Simulation summary

compound & symmetry & method & density of states within about 0.2 eV of the Fermi energy [states/eV per atom] \\
\hline
rhombohedral Pd$_5$Sn & R32 & HSE06 & 0.397 \\